Computed values

r2SCAN+rVV10 run on m-ZrO2 (001) slab in vacuum (P21/c, 4 cation layers), per face and per 27 Å² cell: 2 O exchanged, each for 2 F (remark: not checked against measurements) finished: layer-resolved ECoN averaged over both slab faces, cation layer 1 from the surface = 6.6, layer-resolved ECoN averaged over both slab faces, cation layer 2 from the surface = 6.8
LAK on r2SCAN geometries run on amorphous In-Ga-Zn oxide (In:Ga:Zn = 1:1:2), In atom (bonded to 6 O; 3.74 Å from the defect) at an O vacancy holding two H (charge 0; as two H on metals; the missing O was bonded to 1 In, 1 Ga and 2 Zn; nearest metals In at 1.9 Å, Zn at 2.4 Å, Zn at 2.4 Å, Ga at 2.7 Å and Zn at 3.4 Å) (remark: such values missed their lab check, which had only other elements; a learned potential made the glass; includes a lasting rearrangement of the glass) finished: QCC C_Q for In-115 = 203 MHz
transition-state theory on r2SCAN+rVV10 run on non-crystalline InGaZnO4, reaction In-O + H2O → In-OH + H-O of one molecule with one In-O bond, for one 2.19 Å In–O linkage taken as typical, its attacked In having 6 bonds to O and its outgoing O bridging 4 In at 108°, 112° and 139° to the linkage (remark: not checked against measurements; a learned potential made the glass; other bonds change too; may be several orders of magnitude too high; the search is unsure in glasses with a metal; includes the molecule's move from another atom, where it may react more easily; the attacked bond doesn't fully break; no tunnelling or back reaction) finished: intrinsic rate constant at 25 °C with the molecule in place at the bond (log10 of the value in s⁻¹) = -1.8
PBEsol ΔSCF on r2SCAN+rVV10 geometries run on H/Si(100)-(2×1) (1 ML, one H per dimer atom), Si atom (in C5H13O2Si; bonded to 2 O and C, and to Si of the surface) of the adsorbed product of the step Si-H* + Si(nPr)(OMe)3 → Si-Si(nPr)(OMe)2* + MeOH, adsorbed at an areal density of 0.85/nm² (remark: its lab check passed, but had no case like this; the product may have lower forms) finished: Si 2p3/2 binding energy (referenced to the vacuum level of the adsorbate-free surface, calibrated to one measured line) = 105.45 eV, Si 2p3/2 relative binding energy (substrate line set to zero) = 1.46 eV
ωB97M-V//ωB97X-D3(BJ) run on gas-phase dissociation Ta(NEtMe)3⁻ → Ta(NEtMe)2⁻ + NEtMe (remark: not checked against measurements; a ground state's spin is unsure; the ion is at best metastable) finished: E_diss at 0 K = 3.42 eV
ωB97M-V/C-PCM//B3LYP-D4 run on aqueous reaction of NH3 with B(OH)2-OSi(OH)3 (a model cluster for borosilicate glass) that breaks the B–O bond, 3 extra explicit H2O, [etchant] = 1 M, associative pathway (remark: this method missed its lab check) finished: ΔG‡ at 25 °C (maximum rise in G from the reactants or any prior minimum) = 102.0 kJ/mol, lg(k/s⁻¹) per bond from Eyring theory at 25 °C and c(etchant) = 1 mol/L = -5.1
r²SCAN run on IrSi (iridium monosilicide) (Pnma, orthorhombic), H interstitial (H_i), other low-energy H position, 3 Ir + 2 Si coordination, distance to nearest ideal Ir site 1.75 Å (remark: rough, from a coarse k-mesh) finished: Ω_rel = 2.7 Å3
r²SCAN run on polar orthorhombic (Pca21) HfO2 with Mo on 6.25% of the cation sites and compensating vacancies on 3.12% of the cation sites, stress-free, one quasi-random Hf29Mo2O64 cell (remark: not checked against measurements) finished: cell parameter a = 5.260 Å, lattice constant b = 5.012 Å, unit-cell parameter c = 5.051 Å
PBEsol ΔSCF on r2SCAN+rVV10 geometries run on adsorbate-free W(110), surface W atom (bonded to 10 W, and to N of the adsorbate; level with the adsorbate-free surface's top heavy atom) beside reacted trisilylamine (split into H8NSi3 (on W) and H (on W)), adsorbed at an areal density of 0.88/nm² (remark: its lab check passed, but had no case like this; other products may be lower) finished: W 4f7/2 XPS peak position on a Fermi-referenced binding-energy scale calibrated with one measured line = 31.32 eV, W 4f7/2 relative binding energy (substrate line set to zero) = -0.07 eV
optB88-vdW//rev-vdW-DF2 run on Mo(CH3NCH2) adsorbed on Mo(111) (remark: the same calculation in rev-vdW-DF2 missed its lab check) finished: formation energy relative to Mo(s), CH4(g), NH3(g) and H2(g) = 1.02 eV
rev-vdW-DF2 run on COH/CoSi(100) with mixed Co/Si termination (remark: this method missed its lab check) finished: formation energy relative to CH4(g), H2O(g) and H2(g) = 2.15 eV
LAK + Boltzmann transport with a constant mean free path run on cubic Laves phase Al2Sr, r²SCAN geometry (remark: the same calculation in r2SCAN missed its lab check) finished: ordinary Hall coefficient for ωcτ ≪ 1 at 295 K (RH < 0 for electrons) = 4.00 ×10⁻¹⁰ m³/C
r²SCAN run on non-crystalline In-Zn oxide of metal composition In:Zn = 1:3, O atom (bonded to 3 In and 1 Zn; 3.20 Å from the defect) at interstitial H (charge +1; as a hydroxyl; nearest metals Zn at 2.3 Å, Zn at 2.3 Å, Zn at 2.5 Å, Zn at 2.5 Å and In at 2.6 Å) (remark: such values missed their lab check; a learned potential made the glass) finished: oxygen-17 quadrupolar coupling C_Q = -1.71 MHz, electric-field-gradient (EFG) asymmetry η = 0.30
PBEsol + Boltzmann transport with a constant mean free path run on NiCaH3 (Pm-3m, cubic), r²SCAN geometry (remark: the same calculation in r2SCAN missed its lab check) finished: ordinary Hall coefficient for ωcτ ≪ 1 at 295 K (RH < 0 for electrons) = 1.56 ×10⁻¹⁰ m³/C
r2SCAN+rVV10 run on ZrO2:Gd,Ce (P21/c monoclinic), Gd on 6.25% and Ce on 3.12% of cation sites, compensating vacancies on 1.56% of O sites, fully relaxed Zr29Gd2CeO63 supercell, one special quasi-random structure finished: direction-averaged clamped-strain static permittivity = 20.5, smallest eigenvalue of the static εr tensor at zero strain change = 17.2, intermediate principal clamped static permittivity ε^S = 21.4, largest eigenvalue of the static dielectric tensor at fixed strain = 22.8
CCSD(T)//PBE0-D3(BJ) run on gas-phase reaction W(C6H6)(CO)3 → W(CO)3 + C6H6 (remark: not checked against measurements) finished: bond dissociation energy at 298 K (as an enthalpy) = 330.5 kJ/mol
TASK on r2SCAN geometries run on tetragonal SnO2 (P42/mnm) doped with 8.6×10²⁰ cm⁻³ Cl (1.56% of the O sites), periodic neutral dopants on C2v sites, pristine r2SCAN cell, no SOC (remark: the same calculation in HSE06 missed its lab check; another form is close in energy, and other methods may prefer it) finished: calculated change in the gap between the host-like VBM and CBM on doping = -0.021 eV
r²SCAN run on cubic boron arsenide (F-43m, cubic), vacant B site (Va_B), q = -3 (remark: such values missed their lab check) finished: As 3d core-electron binding energy shift ΔCEBE referenced to defect-free bulk (initial-state model, mean of 4 atoms at a distance of 2.0 Å from the defect centre) = -2.50 eV
B2GP-PLYP-D3(BJ)//ωB97X-D3(BJ) run on gas-phase dissociative ionization e⁻ + TiF(NMe2) → TiF + NMe2⁺ + 2 e⁻ (remark: not checked against measurements; a ground state's spin is unsure; the ion is taken intact, though it has a lower isomer) finished: 0 K thermochemical limit for the reaction = 12.41 eV
rev-vdW-DF2 run on Nb in place of one Si atom 4.4 Å below the Si-terminated tetragonal MoSi2(112) surface finished: signed vertical distance of Nb above the clean slab's top atoms = -3.77 Å, Nb displacement from the ideal lattice site = 0.59 Å, nearest-neighbor Nb–Mo distance = 2.52 Å, nearest-neighbor Nb–Si distance = 2.65 Å, Bader charge of the niobium atom = 0.82 e, largest atomic displacement in the host lattice = 0.56 Å
RPBE-D3//r2SCAN+rVV10 run on pyrrole adsorbed on amorphous Si2N2O with 1.7 NH2, 3.4 OH and 3.4 NH per nm², coverage 0.85 per nm², intact (remark: not checked against measurements; one small patch, and a learned potential made the glass; the surface is metastable, as it has a lower form) finished: energy of adsorption, negative when adsorption is favorable = -0.71 eV
r2SCAN+rVV10 run on antipolar orthorhombic (Pbca) HfO2 doped with 18.8 cat.% La, charge-compensated by oxygen vacancies on 4.69% of the O sites, fully relaxed Hf26La6O61 supercell, one special quasi-random structure (remark: not checked against measurements; the polar phase is strongly distorted; the antipolar phase is strongly distorted) finished: total energy difference with respect to the polar Pca2_1 polymorph = -29.9 meV per formula unit
scalar-relativistic PBE0 run on an isolated pair of neutral V and Ge atoms, lowest electronic state found, head-on collision, by centre-of-mass energy (remark: not checked against measurements) finished: distance of closest approach r0 at E = 1000 eV = 0.532 Å, distance of closest approach r0 at E = 3000 eV = 0.3738 Å
dielectric-dependent range-separated hybrid r2SCAN run on CH2_Se defect in free-standing single-layer 2H-WSe2 finished: favoured charge state q for EF in the middle of the gap = 0.00 e, highest thermodynamically stable charge state = 0.00 e, lowest accessible stable charge state q = -1 e